Calculated properties

According to r2SCAN+U, La2CoCrO6 (#14) has a rms displacement at 298 K (La, a) of 0.066 Å, a rms displacement at 298 K (La, b) of 0.069 Å, a rms displacement at 298 K (La, c) of 0.066 Å, a rms displacement at 298 K (Co, a) of 0.051 Å, a rms displacement at 298 K (Co, b) of 0.051 Å and a rms displacement at 298 K (Co, c) of 0.051 Å.
At the r2SCAN meta-GGA level, AgAlS2 (Pna21) shows a rms displacement at 298 K (S, a) of 0.117 Å, a rms displacement at 298 K (S, b) of 0.109 Å and a rms displacement at 298 K (S, c) of 0.108 Å.
At the r2SCAN meta-GGA level, MgCd2S3 (#44) shows a rms displacement at 298 K (Mg, a) of 0.116 Å, a rms displacement at 298 K (Mg, b) of 0.116 Å, a rms displacement at 298 K (Mg, c) of 0.118 Å, a rms displacement at 298 K (Cd, a) of 0.126 Å, a rms displacement at 298 K (Cd, b) of 0.128 Å and a rms displacement at 298 K (Cd, c) of 0.128 Å.
According to r2SCAN meta-GGA, Ti2Pt2InSb (I-42d) has a rms displacement at 298 K (Ti, c) of 0.069 Å, a rms displacement at 298 K (Ti, perpendicular to c) of 0.069 Å, a rms displacement at 298 K (Pt, c) of 0.068 Å, a rms displacement at 298 K (Pt, perpendicular to c) of 0.068 Å, a rms displacement at 298 K (In, c) of 0.072 Å and a rms displacement at 298 K (In, perpendicular to c) of 0.073 Å.